Computed values

According to PBEsol + harmonic transition-state theory on rescaled r2SCAN geometries and vibrations, interstitial He (Heᵢ) diffusion in palladium silicide (space group P6̄2m, no. 189) (fastest in-plane direction within (001), 1 bar He, dilute limit, no compound formation) (remark: not checked against measurements) has a log10 of the permeability in atoms/(m s) (100 °C) of -40.0, a log10 of the permeability in atoms/(m s) (400 °C) of -15.1 and a log10 of the permeability in atoms/(m s) (800 °C) of -3.5.

According to DD-PBE0 on HSE06 geometries, Hf incorporated on the Zr sublattice next to Ta incorporated on the Zr sublattice in monoclinic zirconia (charge 0, spin 1/2, about C1 symmetry, nucleus: Zr with 7 O at 2.05 to 2.29 Å, 3.44 Å from the atom with the most spin) (remark: hardly checked against measurements for such a metal; the isotropic part lacks core polarization) has an axial ⁹¹Zr hyperfine coupling b (A∥ = a + 2b) of 0.69 MHz.

According to rev-vdW-DF2, the surface reaction RuCl₂(CO)₃(ads) + B(ads) → RuCl(CO)₃(ads) + BCl(ads) on Ru(0001) bearing 23.9 preadsorbed B per nm² (surface cell area 1.59 nm²) (remark: this method missed its lab check on clean surfaces' barriers; the barrier may be too high, as the path starts above the reactants' lowest state; the surface itself rearranges; the layer rearranges into a higher form than its reference, and a lower one may exist; the search may have missed a lower arrangement of the layer; the clean surface's cell may differ in width) has an energy of the transition state less that on the clean surface, both relative to the gas of 3.25 eV.

At the r2SCAN with a full core hole level, an O atom (neighbours Zn at 1.99 Å (which has 5 O), In at 2.15 Å (6 O), In at 2.18 Å (5 O), Zn at 2.50 Å (5 O)) in amorphous InGaZnO4 (cooled at 270 K/ps) (defect-free, quenched sample 2, 1 eV broadening, energy scale calibrated to ZnO's measured peak) (remark: such values missed their lab check; a learned potential made the glass) shows an onset of the O K-edge absorption (where the cross-section reaches 0.25 Mb) of 531.28 eV, a centroid of the O K-edge absorption (over 528 to 548 eV) of 538.07 eV, a peak energy of the O K-edge absorption (1st of 4 peaks) of 532.9 eV, a peak energy of the O K-edge absorption (2nd of 4 peaks) of 537.4 eV, a peak energy of the O K-edge absorption (3rd of 4 peaks) of 541.8 eV and a peak energy of the O K-edge absorption (4th of 4 peaks) of 544.7 eV.

According to rev-vdW-DF2, the reaction SiH2Cl2* → SiH2Cl* + Cl* on Si-terminated C54-TiSi2(111) precovered with 1.7 C6H6 per nm² (1.82 nm² cell) (remark: this method missed its lab check on clean surfaces' barriers; it may split as it lands; the saddle has no imaginary mode on a rigid slab) has an activation barrier from the adsorbed reactant of 0.21 eV.

According to DFT-r2SCAN, an extra La atom in amorphous Ta40W35Si25 (relaxed from the largest voids, mean over sites) (remark: not checked against measurements; a learned potential made the glass; the glass settled further at some sites) has a solution energy (against bulk La) of 3.00 eV.

According to transition-state theory on r2SCAN+rVV10, the reaction S (adatom) + Si (top layer) → S (top layer) + Si (adatom) (an adatom's exchange into the top layer) on clean Si₀.₅Ge₀.₅(001)-(2×1) at the in-plane lattice constant of Si (−2.0% strain) (2.36 nm² surface cell) (remark: not checked against measurements; its electronic state is in doubt; one random arrangement of the alloy) has a log10 of the rate constant of crossing the barrier in s⁻¹ (400 °C) of 0.5, a log10 of the rate constant of crossing the barrier in s⁻¹ (600 °C) of 3.4, a log10 of the rate constant of crossing the barrier in s⁻¹ (800 °C) of 5.2 and a log10 of the rate constant of crossing the barrier in s⁻¹ (1000 °C) of 6.4.

At the r2SCAN ΔSCF level, an In atom (neighbours O at 2.10, 2.11, 2.15, 2.29 and 2.42 Å; H at 1.90 Å; nearest metal In at 3.15 Å; 1.9 Å from the defect) at an O vacancy holding two H (charge 0; as two H on metals; the missing O was bonded to 2 In and 2 Zn; nearest metals In at 2.2 Å, In at 2.2 Å, Zn at 2.4 Å, Zn at 3.1 Å and Zn at 3.1 Å) in amorphous oxide with a metal composition of In:Ga:Zn = 2:1:3 (remark: not checked against measurements; a learned potential made the glass) shows a core-level In 3d binding-energy shift (relative to its element's mean in the defect-free film) of -0.34 eV.

At the PBEsol ΔSCF on r2SCAN+rVV10 geometries level, a surface As atom (bonded to 3 Ga, and to Si of the adsorbate; 0.4 Å below the adsorbate-free surface's top heavy atom) beside reacted SiHCl3 (split into Cl2HSi (on As) and Cl (on Ga)) on GaAs(110) (clean surface) (adsorbate coverage of 0.74 per nm²) (remark: its lab check passed, but had no case like this; its calibration, in a metal, may not carry over; other products may be lower) shows a core-level As 3d5/2 binding energy (from the vacuum level of the adsorbate-free surface, calibrated to one measured line) of 46.22 eV.

According to DFT-HSE06, interstitial Fe near the interface of Si4O5N2 on Si(001) (0.2 Å into the Si from interface 2, bonded to 1 N + 4 Si at charge +2, bonded to 1 N + 5 Si at charge -1, Fermi level at the VBM of Si, against bcc Fe) (remark: one site in one model; includes a wider rearrangement of the stack; not converged with the cell's size; a hybrid's energy for a metal is a doubtful reference; not checked against measurements) has a formation energy (charge +2) of 2.25 eV and a formation energy (charge -1) of 4.35 eV.

According to r2SCAN + T-matrix, Cu incorporated on the Mg sublattice in periclase (magnesium oxide) (in the q = -1 charge state) (remark: not checked against measurements; the defect's scattering is probably a little low; a charged defect's resonance can depend on the cell's size) has a lowest resonant phonon-scattering frequency (sharp or broad, from the scattering phase shifts) of 3.2 THz.

At the DFT-r2SCAN level, an O atom (bonded to 2 In and 2 Zn; to 3 In and 2 Zn without the defect; 3.49 Å from the defect) at an O vacancy holding two H (charge +2; as one H on metal and a hydroxyl; the missing O was bonded to 2 In and 1 Ga; nearest metals In at 2.0 Å, In at 2.1 Å, Ga at 2.8 Å, Ga at 3.0 Å and Ga at 3.4 Å) in amorphous oxide with a metal composition of In:Ga:Zn = 3:2:1 (remark: such values missed their lab check; a learned potential made the glass) shows a quadrupole coupling C_Q of ¹⁷O of -3.70 MHz and a field-gradient asymmetry η of 0.64.

At the r2SCAN on HSE06 geometries level, Fe incorporated on the Ga sublattice next to Li incorporated on the Ga sublattice in monoclinic gallium oxide (charge -1, spin 2, on the Ga site with 4 O at a mean 1.84 Å and the Ga site with 6 O at a mean 2.00 Å, about C1 symmetry, nucleus: O with 2 Ga at 1.84 to 1.85 Å and 1 Fe at 1.93 Å, 1.93 Å from the atom with the most spin) (remark: in a test radical the isotropic part was over 25% off the all-electron value) shows an isotropic ¹⁷O hyperfine coupling a of -17.7 MHz and an axial ¹⁷O hyperfine coupling b (A∥ = a + 2b) of 1.93 MHz.

According to rev-vdW-DF2, Al in place of one Ta atom 0.6 Å below the N-terminated ε-TaN(10-11) surface has a height of Al above the clean surface's top atoms of -0.73 Å, a displacement of Al from the lattice site of 0.19 Å, a distance from Al to the nearest N of 1.90 Å, a distance from Al to the nearest Ta of 2.69 Å, a Bader charge of Al of 2.22 e and a largest displacement of a host atom of 0.18 Å.

According to rev-vdW-DF2, the band of the bend of OH bonded to Al and Si (one mode per cell) at the reacting site after the step O-SiMe3* + Al2Me6 → O-Al2Me5* + SiMe4 (earlier: SiMe3(NMe2) binds at O-H and loses NMe2 as HNMe2) on α-cristobalite SiO2(101) with 4.9 single silanols per nm² (1.6 nm² cell) (remark: such values missed their lab check in r2SCAN+rVV10; the product may have lower forms) has a harmonic wavenumber of 1056 cm-1.

At the DFT-r2SCAN level, an O atom (bonded to 3 In and 1 Ga; 2.66 Å from the defect) at interstitial H (charge -1; as H on metal; nearest metals Ga at 1.6 Å, Ga at 1.6 Å, Ga at 2.5 Å, Ga at 3.1 Å and Ga at 3.3 Å) in amorphous In-Ga-Zn oxide (In:Ga:Zn = 1:4:1) (remark: not checked against measurements; a learned potential made the glass; usually not the lowest form at this charge; includes a lasting rearrangement of the glass; without the cell's charged background, about 0.2 eV higher per unit of positive charge; with the core hole its sign may differ) shows an initial-state O 1s binding-energy shift (relative to its element's mean in the defect-free film) of -0.08 eV and an initial-state O 1s binding-energy shift (relative to the same atom without the defect) of -0.02 eV.

At the r2SCAN on HSE06 geometries level, B incorporated on the Si sublattice next to P incorporated on the Si sublattice in disilicon dinitride oxide (space group Cmc2₁, no. 36) (charge -1, spin 1/2, about C1 symmetry, nucleus: P with 1 O at 1.65 Å and 3 N at 1.68 to 1.74 Å, part of the defect and with the most spin) (remark: this charge is never the stable one; the isotropic part lacks core polarization) shows an isotropic ³¹P hyperfine coupling a of 1622 MHz and an axial ³¹P hyperfine coupling b (A∥ = a + 2b) of 123 MHz.

According to ωB97M-V/C-PCM//B3LYP-D4, bond-breaking attack by aqueous H₂O₂, whose O–O bond stays intact, on the Ti–O bond of the Ti-silicate model cluster Ti(OH)₃–OSi(OH)₃ (3 additional explicit water molecules, 1 M etchant, pathway in which the metal first binds the incoming group) (remark: this method missed its lab check; the change with temperature is unreliable; the metal has fewer neighbors than in many solids, so may react far more easily than its film; the metal may hold too few waters; ωB97M-V's barriers on metals are below measured ones; forms with a further bridge, which can be much lower, were left out) has a log10 of the Eyring rate per bond in s⁻¹ (80 °C, 1 mol/L of etchant) of 5.6.

According to HSE06 on r2SCAN geometries, an In atom (bonded to 6 O; 3.83 Å from the defect) at an O vacancy (charge 0; the missing O was bonded to 3 In and 1 Ga; nearest metals In at 1.8 Å, In at 2.0 Å, Ga at 2.1 Å, In at 2.7 Å and Ga at 3.7 Å) in indium gallium oxide (amorphous, 3 In per 1 Ga) (remark: such values missed their lab check, which had only other elements; a learned potential made the glass; it may ionize in a larger cell) has a quadrupole coupling C_Q of ¹¹⁵In of -175 MHz.

At the DFT-HSE06 level, Ga-doped polar orthorhombic Hf₀.₂₅Zr₀.₇₅O₂ (Pca2₁) with Ga on 6.25% of cation sites and charge-compensating vacancies on 1.56% of O sites (stress-free, Zr₂₃Hf₇Ga₂O₆₃ SQS supercell, one configuration) (remark: not checked against measurements) shows a mean optical permittivity of 4.56.

According to ωB97M-V//ωB97X-D3(BJ), the product complex of the gas-phase protolysis Mo(CH2CHCH2)Cp(CO)2 + H2O2 → Mo(OOH)Cp(CO)2 + CH3CHCH2 (spin multiplicity 1) (remark: not checked against measurements) has an enthalpy at 298 K relative to the separated reactants of -23.0 kJ/mol.

At the HSE06 on r2SCAN+rVV10 geometries level, Te-doped 2H-WS₂ (P63/mmc, 6.25% of S sites substituted, 2.3×10²¹ cm⁻³) (ordered uncharged dopants in a bulk layered crystal, r2SCAN+rVV10-optimized lattice of the undoped material, spin-orbit effects ignored) (remark: not checked against measurements) shows an energy of the conduction valley at 0.25 of the way from K to H relative to the band edge (undoped host) of 0.125 eV and a change on doping in the energy of the conduction valley at 0.25 of the way from K to H relative to the band edge of 0.179 eV.

According to binary-encounter-Bethe (BEB) theory on Hartree-Fock orbitals with an ωB97M-V threshold, gaseous C2F3Br (name: bromotrifluoroethylene) (remark: this method missed its lab check) has a peak total electron-impact ionization cross section of 9.13 Å².

According to TASK, B on Si's site with added H near the interface of pseudomorphic Si0.75Ge0.25 on Si(001) (3.4 Å into the Si from interface 1) (remark: one site in one model; one charge is only metastable; the passivant doesn't stay bonded at the defect; the same calculation in HSE06 missed its lab check) has a transition level above valence band of Si0.75Ge0.25 (0/-1) of 1.68 eV and a transition level above valence band of Si0.75Ge0.25 (0/-2) of 1.02 eV.